| crystal | space group | system | functional | remark | result |
|---|---|---|---|---|---|
| 3C-SiC | F-43m | B_Si–C_Si complex, 3C polytype, charge 0, Cs symmetry, local vibrational mode: the 2nd highest of 6, mostly of atoms other than the defect's C and B, in a phonon gap | RPBE at r2SCAN's lattice | its lab check passed, but had no case like this | harmonic vibrational frequency 706 cm^-1 |
| 2H-WSe2 | - | Cl_Se–V_Se complex, 2H polytype, at the measured lattice, charge +1, C3v symmetry, local vibrational mode: the only one | RPBE | may lie within the host's longitudinal optical band | harmonic vibrational frequency 320 cm^-1 |
| HfO2(-111) (monoclinic, hydroxylated, terminal OH 2.3/nm², bridging OH 2.3/nm²) | - | band of the bend of OH bonded to two Hf (the higher in wavenumber of 2 such; 2 modes per cell) at the reacting site before the step O-H* + SiH3(NSi2H6) → O-SiH3* + disilazane, in-plane cell area of 1.3 nm² | DFT-PBEsol | such values missed their lab check in r2SCAN+rVV10 | mean harmonic wavenumber weighted by IR intensity 1139 cm^-1 |
| CuAu-I ordered In0.5Ga0.5As | P-4m2 | Si_Ga defect, In and Ga in alternate (001) planes (the real alloy is mostly random), charge +1, D2d symmetry, local vibrational mode: the highest of 2, 2-fold degenerate | HSE06 at r2SCAN's lattice | - | vibrational wavenumber in the harmonic approximation using a cell with 64 sites and a single k point 367 cm^-1 |
| β-Si3N4(0001) (OH: 6.0 nm⁻², NH: 6.0 nm⁻²) | - | band of the bend of NH bonded to two Si (mixed with the antisymmetric Si-N stretch of NH bonded to two Si; one mode per cell) at the reacting site after the step O-H* + Hf(NMe2)4 → O-Hf(NMe2)3* + HNMe2, in-plane cell area of 1.5 nm² | DFT-PBEsol | such values missed their lab check in r2SCAN+rVV10; the product may have lower forms | harmonic frequency 1132 cm^-1 |
| amorphous InGaZnO4 surface with 6.9 OH groups per nm² | - | band of the O-H stretch of weakly hydrogen-bonded OH bonded to Ga and W (one mode per cell) at the reacting site after the step O-H* + WF6 → O-WF5* + HF, in-plane cell area of 1.2 nm² | DFT-PBEsol | such values missed their lab check in r2SCAN+rVV10; one small patch, and a learned potential made the glass; the product may have lower forms | harmonic frequency 3515 cm^-1 |
| α-quartz SiO2(10-10) slab with vicinal silanols at 7.6 per nm² | - | band of the Si-O stretch of OH bonded to Si (the lower in wavenumber of 2 such; 5 modes per cell), in-plane cell area of 1.3 nm² | rev-vdW-DF2 | such values missed their lab check in r2SCAN+rVV10 | mean harmonic wavenumber weighted by IR intensity 869 cm^-1 |
| W(110), with half a layer of O in threefold hollows (2×1) | - | band of the C-H stretch of CH3 bonded to N (the lower in wavenumber of 2 such; one mode per cell) at the reacting site after the step SiMe3(NMe2) → SiMe3* + NMe2*, 1.1 nm² cell | DFT-PBEsol | such values missed their lab check in r2SCAN+rVV10; the product may have lower forms | harmonic frequency 2650 cm^-1 |
| GaN (gallium nitride) | - | As_N–B_Ga complex, charge +4, C1 symmetry, local vibrational mode: the highest of 5 found about its light atoms, an asymmetric N-B-N stretch | DFT-r2SCAN | further local modes may be missing | harmonic vibrational frequency 1156 cm^-1; harmonic vibrational frequency with the defect's ¹¹B replaced by ¹⁰B 1193 cm^-1; harmonic wavenumber after ¹⁴N → ¹⁵N isotope substitution at an N site 1.44 Å from the defect B atom 1146 cm^-1 |
| 2H-MoS2 | P6_3/mmc | F_S–N_S complex, 2H polytype, at the measured lattice, charge 0, C3v symmetry, local vibrational mode: the 2nd highest of 3, 2-fold degenerate | DFT-r2SCAN | - | harmonic vibrational frequency 608 cm^-1; harmonic vibrational wavenumber (fewer displacements, as in the comparison of functionals) 610 cm^-1; localised-mode wavenumber in the harmonic approximation for ¹⁵N rather than ¹⁴N on the defect's N site 589 cm^-1 |
| bixbyite Sc2O3 | - | V_O–H_i complex, charge 0, C1 symmetry, local vibrational mode: the highest of 2 | HSE06 at r2SCAN's lattice | the H fills the vacancy | harmonic vibrational frequency 1327 cm^-1 |
| Ge(111), with one H on each top Ge atom | - | band of the rock of CH3 bonded to Si (mixed with the antisymmetric Si-C stretch of CH3 bonded to Si; the 2nd highest in wavenumber of 3 such; 2 modes per cell) at the reacting site after the step Ge-H* + SiMe3(NMe2) → Ge-SiMe3* + HNMe2, 1.2 nm² cell | r2SCAN+rVV10 | the product may have lower forms | mean harmonic wavenumber weighted by IR intensity 751 cm^-1 |
| hydroxylated m-ZrO2(-111) with 4.5 bridging OH/nm² | - | band of the O-H stretch of OH bonded to Hf and two Zr (one mode per cell) at the reacting site before the step O-HfCl3* + H2O → O-HfCl2(OH)* + HCl (earlier: HfCl4 binds at O-H and loses Cl as HCl), in-plane cell area of 1.3 nm² | r2SCAN+rVV10 | such values missed their lab check in r2SCAN+rVV10 | harmonic frequency 3721 cm^-1; band position with Morse anharmonic correction 3534 cm^-1; harmonic wavenumber ν̃ of the deuterated analogue (D instead of H) 2707 cm^-1 |
| Rh(111) with no preadsorbed species | - | band of the scissor of CH2 bonded to C and two Rh (mixed with the antisymmetric deformation of CH3 bonded to C; one mode per cell) at the reacting site before the step Et* + H* → C2H6 (earlier: C2H6 dissociates at a bond to H), in-plane cell area of 1.0 nm² | rev-vdW-DF2 | such values missed their lab check in r2SCAN+rVV10 | harmonic frequency 1397 cm^-1 |
| clean α-Al2O3(0001) surface | - | band of the Al-N stretch of N bonded to Al and two C (mixed with the motion of the slab's own bonds; symmetric N-C stretch of CH3 bonded to N; one mode per cell) at the reacting site after the step SiMe2(NMe2)2 → SiMe2(NMe2)* + NMe2*, in-plane cell area of 1.4 nm² | r2SCAN+rVV10 | such values missed their lab check in r2SCAN+rVV10; other bonds also changed, which the equation doesn't show; the product may have lower forms; less sure, as it couples to atoms that were held | harmonic frequency 653 cm^-1; harmonic wavenumber ν̃ of the deuterated analogue (D instead of H) 619 cm^-1 |
| sinoite (Si2N2O) | - | B_Si–N_O complex, charge +2, C1 symmetry, local vibrational mode: the highest of 2, shared by the defect's B and N | RPBE at r2SCAN's lattice | its lab check passed, but had no case like this; the ground state's spin is unsure | harmonic vibrational frequency 1438 cm^-1 |
| Si (001) (2×1 phase, H-capped elsewhere) | - | band of the Si-C stretch of CH3 bonded to Si (one mode per cell) at the reacting site after the step SiH3CH3(g) → SiH3* + CH3* (at the two atoms of one dimer (bare Si and bare Ge)), in-plane cell area of 2.4 nm² | rev-vdW-DF2 | the product may have lower forms | harmonic frequency 669 cm^-1 |
| AlN (aluminum nitride) | - | B_Al–N_i complex, charge +1, Cs symmetry, local vibrational mode: the highest of 2, mainly a stretch of N-N | RPBE at r2SCAN's lattice | the ground state's spin is unsure | harmonic vibrational frequency 1433 cm^-1 |
| zinc-blende InP | F-43m | Be on In's site next to O on P's site, charge +2, Cs symmetry, local vibrational mode: the highest of 8 found about its light atoms, shared by the defect's Be and O | DFT-r2SCAN | - | harmonic vibrational frequency 1043 cm^-1; vibrational wavenumber in the harmonic approximation using a cell with 64 sites and a single k point 1059 cm^-1; ω_harm (¹⁶O→¹⁸O at defect O) 1011 cm^-1 |
| zircon-type ZrSiO4 | - | H_i–H_i complex, charge 0, C2 symmetry, local vibrational mode: the 2nd highest of 2, mainly a rattling of the whole H2 molecule | HSE06 at r2SCAN's lattice | - | harmonic vibrational frequency 1192 cm^-1 |
| Ir(111) + 1/4 ML O (fcc hollows, 2×2) | - | band of the skeletal bend at CH bonded to two C and Ir (the 2nd highest in wavenumber of 4 such; one mode per cell) at the reacting site after the step RuCp2 → Ru(C5H5)* + C5H5*, in-plane cell area of 1.0 nm² | DFT-PBEsol | such values missed their lab check in r2SCAN+rVV10; the product may have lower forms | harmonic frequency 632 cm^-1 |
| hexagonal La2O3 | P-3m1 | N_O–V_La complex, charge +4, at a 4-fold site of O, C1 symmetry, local vibrational mode: the highest of 6 | HSE06 at r2SCAN's lattice | its lab check passed, but had no case like this | harmonic vibrational frequency 1537 cm^-1 |
| MgO (magnesium oxide) | - | Li_Mg–H_i complex, charge 0, Cs symmetry, local vibrational mode: the highest of 2, mainly a stretch of O-H | DFT-r2SCAN | rough, as the stretch pulls hard on its neighbours | harmonic vibrational frequency 3504 cm^-1; harmonic wavenumber with deuterium substituted for the hydrogen atom of the defect 2553 cm^-1; harmonic vibrational frequency with ¹⁸O substituted for ¹⁶O at an O site 0.97 Å from the defect H atom 3492 cm^-1 |
| Ru(0001) with no preadsorbed species | - | band of the rock of CH3 bonded to Si (mixed with the rock of CH3 bonded to Ru and Si; the lower in wavenumber of 2 such; one mode per cell) at the reacting site before the step SiMe3* → SiMe2* + Me* (earlier: SiMe3(NMe2) dissociates at its bond to NMe2), in-plane cell area of 1.0 nm² | rev-vdW-DF2 | such values missed their lab check in r2SCAN+rVV10 | harmonic frequency 695 cm^-1 |
| bare Al(111) | - | band of the bend of CH bonded to two C (the 5th highest in wavenumber of 6 such; 3 modes per cell) at the reacting site after the step RuCp2 → Ru(C5H5)* + C5H5*, 1.1 nm² cell | r2SCAN+rVV10 | such values missed their lab check in r2SCAN+rVV10; the product may have lower forms | mean harmonic wavenumber weighted by IR intensity 845 cm^-1; harmonic wavenumber ν̃ of the deuterated analogue (D instead of H) 793 cm^-1 |
| GaP (gallium phosphide) | - | N_P–Zn_Ga complex, charge -1, C3v symmetry, local vibrational mode: the highest of 2, 2-fold degenerate | HSE06 at r2SCAN's lattice | - | vibrational wavenumber in the harmonic approximation using a cell with 64 sites and a single k point 534 cm^-1 |
| Mo(110) with no preadsorbed species | - | band of the rock of CH3 bonded to three Mo (mixed with the torsion of CH3 bonded to three Mo; the lower in wavenumber of 2 such; one mode per cell) at the reacting site before the step Me* + H* → CH4 (earlier: CH4 dissociates at a bond to H), in-plane cell area of 1.1 nm² | rev-vdW-DF2 | such values missed their lab check in r2SCAN+rVV10 | harmonic frequency 439 cm^-1 |